First-principles data

bare W(110) versus amorphous Si3N4 with 4.3 NH2 and 4.3 NH per nm², initial uptake of HfCl4 after the inhibitor 3-hexyne (100 Pa; a layer with a one-molecule gap in each cell wherever it stays), precursor at 10 Pa by transition-state theory on rev-vdW-DF2//r2SCAN+rVV10 (no better than guessing on published processes) (remark: this method missed its lab check on sticking probabilities; first steps on ideal surfaces, not a film's selectivity; one patch of a glass that a learned potential made; the limits are for a further step that takes 1 s or no time; the slab has a lower form; this approach missed its lab check on selectivity; uptake on Si3N4 may be too high; uptake on W(110) is rough) → lower limit of log_10[R_uptake(W(110))/R_uptake(Si₃N₄)] at 350 °C -4.6, upper bound on log10 of the uptake-rate ratio, W(110) to Si₃N₄, at 350 °C -3.0